DFT results

## a-In–Ga–Zn–O with cation ratio In:Ga:Zn = 1:2:1, O atom (neighbours Ga at 1.83 Å (which has 5 O), Ga at 1.88 Å (4 O), In at 2.14 Å (6 O); 2.69 Å from the defect) at interstitial H (charge -1; as H on metal; nearest metals Zn at 1.7 Å, Ga at 1.9 Å, Zn at 2.6 Å, Ga at 2.9 Å and In at 3.0 Å)
LAK on r2SCAN geometries results
remark: such values missed their lab check; a learned potential made the glass; usually not the lowest form at this charge; includes a lasting rearrangement of the glass
NQCC C_Q for ¹⁷O: 3.23 MHz
EFG asymmetry parameter η: 0.83

## the aqueous cleavage of the Ge-Ge bond of GeH(GeH3)2-GeH3 (a cluster model of germanium) by HF2⁻, 3 further explicit waters, etchant at 1 mol/L, direct path with no adduct
ωB97M-V/C-PCM//B3LYP-D4 results
remark: this method missed its lab check
ΔGRC relative to isolated reactants (T = 25 °C): 43.3 kJ/mol
Gibbs energy of the transition state relative to the separated reactants (Ge-F forms, Ge-Ge breaks and H transfer, 25 °C): 161.8 kJ/mol
ΔG of the product complex vs. separated reactants (25 °C): 48.5 kJ/mol

## one Cl atom replacing one O atom in amorphous In-Ga-Zn oxide (In:Ga:Zn atomic ratio 3:2:1), O site with d(O–Ga) = 1.97 Å and d(O–In) = 2.12, 2.19, 2.22 Å in the defect-free cell, εF at CBM, μ = ½E(Cl₂) and ½E(O₂)
r2SCAN results
remark: a learned potential made the glass; not checked against measurements; one site in one model
defect formation energy E^f[X^q] for q = +1: 1.87 eV
defect formation energy E^f[X^q] for q = -1: 4.50 eV

## CH₃O* → HCHO* + H* on Al/Ni-terminated NiAl(110)
harmonic transition-state theory on r2SCAN+rVV10//rev-vdW-DF2 results
remark: the same calculation in rev-vdW-DF2 missed its lab check on barriers
log10 of the forward rate constant in s⁻¹ at 200 °C: 0.7
log10 of the forward rate constant in s⁻¹ at 300 °C: 2.7
log10 of the forward rate constant in s⁻¹ at 400 °C: 4.1
log10 of the reverse rate coefficient in s⁻¹ per surface site at 300 °C, for unit coverages of the reacting species: 7.0